Computed values

- TlAsO2 (space group Cc): DFT-HSE06 calculated energy gap 3.2 eV